r²SCAN+rVV10 predicts that Ti(OiPr)4 adsorbed on amorphous HfO2 with 6.7 OH per nm² (coverage 0.42 per nm², intact) (remark: one small patch, and a learned potential made the glass) has a shortest interfacial O-Hf bond, adsorbate O to substrate Hf of 2.17 angstrom, a shortest interfacial Ti-O bond, adsorbate Ti to substrate O of 2.08 angstrom, a closest H···O hydrogen-bonding contact, surface O-H as donor of 1.64 angstrom, a maximum adsorption-induced Ti–O bond length change of 0.303 angstrom and a maximum adsorption-induced C–O bond length change of 0.021 angstrom.